Computed values

WCrMo4Ta2N4 (space group I4mm) by PBEsol (remark: doubtful: the cell and its end members may not have kept one structure) -> ΔH_mix relative to TaMo2CrN2 (P4mm) and TaMo2WN2 (P4mm) -18.51 meV/atom